LiZr₃Te₆ (P3̄m1, #164) by optB86b-vdW -> enthalpy of formation -0.9 eV atom⁻¹
Ca₃Zr₂O₇ (Cmcm, #63) by r2SCAN+rVV10 -> mass density 4.24 g/cc, formation energy with respect to competing phases 66 meV per atom, crystal binding energy relative to isolated atoms 6.74 eV atom⁻¹
2H-CuFeO₂ (P6₃/mmc, #194) by r2SCAN+U -> enthalpy of formation -1.3 eV atom⁻¹; vs measured: CuFeO2 (R-3m): formation enthalpy -122.5 kcal/mol (298 K)
TbRe2SiC (Cmcm), (112) surface by RPBE -> adsorption energy of atomic hydrogen at the GGA-RPBE level -0.90 eV
RbGdMo2O8 (Pbcn), (010) surface by r²SCAN -> ionization potential 5.7 eV
Mg₃Ta₄O₁₂F₂ (R3̄m, #166) by HSE -> computed E_gap 4.3 eV
Bi8CoIn3Nb4O28 (P2) by r²SCAN -> enthalpy of formation -1.9 eV atom⁻¹
2H-AgAlO₂ by DD-r2SCANH with spin-orbit coupling -> offset of the lowest direct gap above the band gap computed with DD-r²SCANH 1.24 eV